formula  system  method  interatomic distance between the reacting carbon and hydrogen atoms at the transition state [angstrom]  interatomic distance between the reacting hydrogen and ruthenium atoms at the transition state [angstrom]  interatomic distance between the reacting carbon and ruthenium atoms at the transition state [angstrom]
Ru (0001), bare  reaction Rh(acac)3 → C15H20O6Rh* + H* (by C-H scission; Rh(acac)3 = tris(acetylacetonato)rhodium) at a full inhibitor layer of aniline (bound by aniline → C6H6N* + ½ H2; 1.9 per nm²), less one molecule per cell,, 1.57 nm² supercell  r²SCAN+rVV10  1.43  1.72  2.28